- diamond cubic Si in Fd-3m, Mo on Si's site, in its lowest form at each charge: r2SCAN diagonal component of the isotropic elastic dipole tensor, P_11 = P_22 = P_33 (charge state 0, positive for lattice expansion) 3.6 eV